Formula, System, Functional, Remark, Initial-state O 1s core-level shift (CLS) from the mean O binding energy in the defect-free film [eV], Defect-induced initial-state shift in the O 1s binding energy of the same atom [eV]
amorphous InGaZnO4 of low density (5.24 g/cm³), "O atom (bonded to 3 In; 3.76 Å from the defect) at an O vacancy (charge +2; the missing O was bonded to 1 In, 1 Ga and 1 Zn; nearest metals In at 2.5 Å, Zn at 2.7 Å, Ga at 2.8 Å, Zn at 3.0 Å and In at 3.1 Å)", DFT-r2SCAN, "not checked against measurements; a learned potential made the glass; without the cell's charged background, about 0.2 eV higher per unit of positive charge; with the core hole its sign may differ", -0.65, 0.10